Computed values

Formula; Space group; Case; Functional; Remark; Result
YF3(010); -; reaction Y(C2H5)* + 2 F* → Y vacancy + YF2(C2H5)(g) at a top Y atom (originally bonded to 8 F), A = 1.66 nm² per surface cell; ωB97M-V//r2SCAN+rVV10; not checked against measurements; energy change on desorption of the etch product 6.48 eV
gas-phase dissociation LaH(NHMe)2 → La(NHMe)2 + H; -; -; r2SCAN-D4//ωB97X-D3(BJ); not checked against measurements; energy required to break the bond at T = 0 K 2.82 eV
indium gallium oxide (amorphous, 3 In per 1 Ga); -; "In atom (bonded to 5 O; 3.92 Å from the defect) at an O vacancy holding one H (charge +1; as H on metal; the missing O was bonded to 1 In and 2 Ga; nearest metals Ga at 1.7 Å, In at 2.2 Å, Ga at 2.4 Å, Ga at 2.7 Å and Ga at 3.5 Å)"; LAK on r2SCAN geometries; "such values missed their lab check, which had only other elements; a learned potential made the glass"; quadrupole coupling constant C_Q of ¹¹⁵In 254 MHz
8-formula-unit anatase TiO2 cell containing 2 substitutional Y_Ti and 2 interstitial H_i; -; energetically preferred among sampled configurations, mechanically free, P1 structure; DFT (PBEsol); "not checked against measurements; the anatase cell is partly reconstructed"; "min. optical phonon freq. at Γ (26 atoms/cell, no NAC) 44 cm^-1; ω_max(Γ) (optical modes, 26-atom cell, no LO-TO splitting) 2821 cm^-1"
SiBr(CH3)3 adsorbed on Mo(110); -; -; r2SCAN+rVV10//rev-vdW-DF2; the same calculation in rev-vdW-DF2 missed its lab check on binding energies; "adsorption free energy in the harmonic approximation at 200 °C and 10 Pa 0.26 eV; adsorption free energy in the harmonic approximation at 300 °C and 10 Pa 0.50 eV; adsorption free energy in the harmonic approximation at 400 °C and 10 Pa 0.74 eV"
Si(111)-H surface (one H on each top Si atom) at an adsorbed HF coverage of 5.2 per nm²; -; removal of one surface atom as SiF4(g), A = 1.15 nm² per surface cell; r2SCAN+rVV10; "not checked against measurements; a rebuilt layer, which a real surface needn't reach; an upper bound"; lowest removal energy found among the sites, with any ligands supplied by the surface 0.15 eV
defect complex of an oxygen vacancy and an added hydrogen atom near the a-HfO2/a-In3GaZn2O8 heterointerface; -; at a depth of 0.0 Å in amorphous HfO2 from interface 2; r2SCAN meta-GGA; "one site in one model; includes a wider rearrangement of the stack; a lower structure may be missing; the passivant doesn't stay bonded at the defect; not checked against measurements"; passivation reaction energy referenced to H2 molecules, with the Fermi level at mid-gap of amorphous In3GaZn2O8 (negative = exothermic) -1.58 eV
fluorine substituting for oxygen in amorphous InGaZnO4 with a low density of 4.75 g/cm³; -; O site, original bond lengths 1.82 Å (Ga), 2.06 Å (In), 2.11 Å (In), Fermi energy at the CBM, relative to ½F2 and ½O2; HISS; "a learned potential made the glass; not checked against measurements; one site in one model; the ion has left its site, so it's more like an interstitial near a neutral vacancy"; formation energy in charge state -1 0.59 eV
interstitial H in amorphous Ga-Zn oxide (Ga:Zn = 1:1); -; mean over 7 sites with 1 Ga + 1 Zn around the site, Fermi level at the conduction band minimum, against ½H2; HSE06 hybrid DFT; "a learned potential made the glass; not checked against measurements"; defect formation energy for q = -1, with only the hydride counted at q = -1 0.70 eV
near-interfacial oxygen vacancy in the HfO2/Si(001) system; -; depth 0.3 Å in a-HfO2 from interface 1, top Si(001) face/HfO2, site bound to 2 Si and 1 Hf; HSE06 hybrid DFT; one site in one model; "total spin magnetic moment (q = +1) 1 Bohr magnetons; minimum Si-Hf distance across the vacancy (q = +1) 3.68 Å; Hirshfeld spin population of the most spin-polarized atom, Si, charge state +1 0.52 Bohr magnetons"
YAl3N4; Cm; Cu on Al's site, an ordered alloy, on the 2a site with 4 N neighbours at a mean 1.96 Å; DD-RSH-CAM; "a further charge may be stable; this method missed its lab check"; minimum stable charge state -2 e
indium zinc oxide (amorphous, 5 In per 1 Zn); -; "O atom (bonded to 3 In and 1 Zn; to 4 In without the defect; 3.56 Å from the defect) at interstitial H (charge -1; as a hydroxyl; nearest metals In at 2.7 Å, In at 2.8 Å, In at 2.8 Å, In at 2.8 Å and In at 2.9 Å)"; LAK on r2SCAN geometries; "such values missed their lab check; a learned potential made the glass; metals trap two of the electrons, and in HSE06 such forms are almost never as stable as charge +1; includes a lasting rearrangement of the glass"; ¹⁷O C_Q -1.39 MHz
defect complex of an oxygen vacancy and an added fluorine atom near the a-SiO2/a-InGaZnO4 heterointerface; -; at a depth of 6.4 Å in amorphous InGaZnO4 from interface 1; r2SCAN meta-GGA; "one site in one model; a nearby site is lower; a lower state of another sort isn't counted; a lower structure may be missing; not checked against measurements"; "E_b(F) referenced to F interstitial 5.1 Å inside a-InGaZnO4, bound > 0, E_F = E_V of a-InGaZnO4 1.05 eV; E_b(F) referenced to F interstitial 5.1 Å inside a-InGaZnO4, bound > 0, E_F = midgap of a-InGaZnO4 2.08 eV; binding energy relative to interstitial F 5.1 Å into amorphous InGaZnO4, bound positive, Fermi level at the amorphous InGaZnO4 conduction band edge 2.08 eV"
adsorbate-free NiAl(110) paired with non-crystalline HfO2 bearing 6.7 OH per square nanometre; -; initial uptake of MoO2Cl2 with no inhibitor, precursor pressure of 10 Pa; transition-state theory on rev-vdW-DF2//r2SCAN+rVV10 (no better than guessing on published processes); "this method missed its lab check on sticking probabilities; first steps on ideal surfaces, not a film's selectivity; one patch of a glass that a learned potential made; the limits are for a further step that takes 1 s or no time; this approach missed its lab check on selectivity; uptake on NiAl(110) may be too high"; "lower limit of log10 of the uptake rate on NiAl(110) over that on HfO2 at 400 °C -1.1; lower limit of log10 of the uptake rate on NiAl(110) over that on HfO2 at 550 °C -3.7; upper-bound log10 uptake-rate ratio NiAl(110)/HfO2 at 400 °C 0.1; upper-bound log10 uptake-rate ratio NiAl(110)/HfO2 at 550 °C 0.4"
Pca2_1 Hf0.5Zr0.5O2(001) ferroelectric capacitor with Si-terminated MoSi2(001) electrodes under short-circuit boundary conditions; -; 8 cation planes thick, ordered alloy, tetragonal MoSi2 strained to fit the film, abrupt single-domain model, polarization counted from cubic fluorite, polarized from bottom to top, with one O vacancy in the outermost layer at the bottom interface, one per 53 Å², neutral cell; PBEsol with a finer k-mesh on r2SCAN+rVV10 geometries; not checked against measurements; vacancy formation energy E_f (O2 reference at 0 K, no correction) 3.94 eV
gas-phase reaction Zr(NMe2)3(OH) → Zr(NMe2)2(OH) + NMe2; -; -; PBE0-D3(BJ); not checked against measurements; "ΔH_diss(298 K) of the bond 348.1 kJ/mol; reaction entropy ΔS_r (298 K, 1 bar) 170 J/(mol K)"
SiO2 (amorphous, dried, strained and exposed Si, free OH: 1.4/nm²); -; "Si atom (in C4H13N2Si; bonded to H and 2 N, and to O of the surface) of reacted SiH(NMe2)3 (split into C4H13N2Si (on O) and C2H6N (on Si)), adsorbed at an areal density of 0.69/nm²"; HSE06 ΔSCF on r2SCAN+rVV10 geometries; "not checked against measurements; one small patch, and a learned potential made the glass; the surface is metastable, as it has a lower form; other products may be lower"; core-level Si 2p3/2 binding-energy shift (relative to Si bonded to H and 3 N in gaseous SiH(NMe2)3) 0.97 eV
gas-phase DEA reaction SnOBr + e⁻ → SnBr + O⁻; -; -; B2GP-PLYP-D3(BJ)//ωB97X-D3(BJ); not checked against measurements; thermochemical threshold E_th(0 K) 1.89 eV
EI fragmentation W(OH)4 + e⁻ → [OH]⁺ + W(OH)3 + 2e⁻ (gas phase); -; -; r2SCAN-D4//ωB97X-D3(BJ); "not checked against measurements; a ground state's spin is unsure"; thermochemical threshold E_th(0 K) 17.43 eV
amorphous multicomponent oxide with In, Ga and Zn cations in a mole ratio of 1:3:6; -; "O atom (neighbours Zn at 1.91 Å (which has 3 O), Zn at 2.00 Å (5 O), Zn at 2.01 Å (3 O), Zn at 2.14 Å (4 O); 2.72 Å from the defect) at an O vacancy holding two H (charge 0; as two H on metals; the missing O was bonded to 1 In, 1 Ga and 2 Zn; nearest metals Ga at 1.8 Å, Zn at 1.8 Å, Zn at 2.5 Å, In at 2.9 Å and Zn at 3.5 Å)"; HSE06 on r2SCAN geometries; "such values missed their lab check; a learned potential made the glass; includes a lasting rearrangement of the glass"; "¹⁷O C_Q -3.10 MHz; EFG asymmetry parameter η 0.39"
InP; F-43m; under a constant hydrostatic tension of 2 GPa, in tension along [111], other stresses relaxed, stress and strain counted from the hydrostatic state; HSE06 on r2SCAN geometries; on a coarse k-mesh that may miss the band edges; band gap at the r2SCAN maximum stress 0.31 eV
wurtzite-structure AlN containing 12.5 at.% magnesium and 12.5 at.% titanium relative to total cations; -; zero stress, single Al36Mg6Ti6N48 SQS, monodomain state; DFT-LDA; the same calculation in r2SCAN+rVV10 missed its lab check; "piezoelectric strain constant d33 13.1 pm/V; piezoelectric strain constant d31 -4.8 pm/V; piezoelectric strain constant d15 -2.7 pm/V; thin-film piezoelectric coefficient d33,f along c, substrate-clamped 8.46 pm/V"
the gas-phase dissociation CF2=CH → CF2 + CH; -; parent molecule: 2,2-difluorovinyl radical; PBE0-D3(BJ)//ωB97X-D3(BJ); not checked against measurements; energy required to break the bond at T = 0 K 5.30 eV
clean TiN(100) surface; -; "MoCl5 adsorbed on a full inhibitor layer of HCOOH (bound by HCOOH → CHO2* + ½ H2; 5.6 per nm²), less one molecule per cell,, slab cell with a surface area of 1.78 nm²"; r2SCAN+rVV10; not checked against measurements; adsorption energy for molecular (undissociated) adsorption, negative if favorable -2.97 eV